Calculated properties

compound; case; theory; remark; Bader charge of Ru (ground state) [e]; Bader charge of Ru (with the core hole, counting its charge) [e]
Ru(0001) surface with a 1/4 ML p(2×2) oxygen adlayer in hcp hollow sites; "surface Ru atom (bonded to 9 Ru, and to P of the adsorbate; 1.2 Å below the adsorbate-free surface's top heavy atom) beside intact adsorbed PH3, adsorption density 0.99 nm⁻²"; r²SCAN on r²SCAN+rVV10 geometries; at best metastable, as a reacted form is lower; -0.06; -0.36
bare (110) face of RuAl; "surface Ru atom (bonded to 6 Al and 4 Ru, and to 2 C of the adsorbate; 0.2 Å above the adsorbate-free surface's top heavy atom) beside intact adsorbed thiophene, adsorption density 1.00 nm⁻²"; r²SCAN on r²SCAN+rVV10 geometries; at best metastable, as a reacted form is lower; -1.30; -1.24